Computed values

## interstitial Cl in amorphous InGaZnO4, at a site where it rests at charge -1 as a chloride ion, with Cl bonded to Zn at 2.30 Å, Zn at 2.51 Å, Zn at 2.68 Å, Fermi level at the conduction band minimum, against ½Cl2
DD-PBE0 results
remark: a learned potential made the glass; not checked against measurements; one site in one model
charged-state formation energy (q = -1): -0.75 eV

## Si(100) 2×1 with both atoms of every dimer bearing one H, etch step (*Si)2(*SiH)SnF + HF(g) + H2O(g) → (*Si)(*SiH)SnF2 + *SiH + H2O(g) (HF breaking the Sn-Si back bond, with H2O as the proton's relay; Sn in place of the reacting Si atom), 1.18 nm² cell
r2SCAN+rVV10 results
length of the Sn–F bond formed in the reaction, in the product geometry: 1.93 Å
length of the Si–H bond formed in the reaction, in the product geometry: 1.49 Å

## one added water molecule (whole or as two hydroxyls) in amorphous In-Zn oxide (In:Zn = 5:1), at a site beside a void where it rests at charge 0 as two hydroxyls, with O bonded to In at 2.17 Å, In at 2.30 Å, In at 2.34 Å, and O bonded to In at 2.17 Å, In at 2.32 Å, In at 2.58 Å, Fermi level at the conduction band minimum, against water vapour
DD-PBE0 results
remark: a learned potential made the glass; not checked against measurements, and a related check on crystals missed; without dispersion; one site in one model
charged-state formation energy (q = 0): -0.95 eV

## amorphous HfO2 film surface with an areal OH density of 6.7/nm², reaction O-[C5H13O2Si]* + Ru(EtCp)2 → O-Ru(EtCp)* + [C5H13O2Si]EtCp* (Ru(EtCp)2 = bis(ethylcyclopentadienyl)ruthenium) at a full inhibitor layer of trimethoxy(propyl)silane (bound by Si(nPr)(OMe)3 + H* → SiC5H13O2* + CH4O; 2.5 per nm²), less one molecule per cell,, 1.19 nm² cell, gas at 10 Pa
transition-state theory on r2SCAN+rVV10 results
remark: not checked against measurements; from a constrained structure, not a true saddle; one patch of a glass that a learned potential made; the final products' energy is unknown; with estimated vibrations
log10 of the net turnover frequency in s⁻¹ at 150 °C, neglecting competing reactions: -58.8
log10 of the net turnover frequency in s⁻¹ at 250 °C, neglecting competing reactions: -48.0
log10 of the net turnover frequency in s⁻¹ at 350 °C, neglecting competing reactions: -40.6